{"compound": "monoclinic HfO2", "space_group": "P21/c", "system": "C on O's site next to Ta on Hf's site, charge -2, spin 1/2, on the O site with 4 Hf at a mean 2.20 Å, about C1 symmetry, nucleus: Hf with 7 O at 2.05 to 2.26 Å, 3.43 Å from the atom with the most spin", "method": "HSE", "integrated spin magnetization in the atom's Voronoi volume [electrons]": 0.010, "Nd↑ − Nd↓ in the atom's PAW sphere [electrons]": 0.009}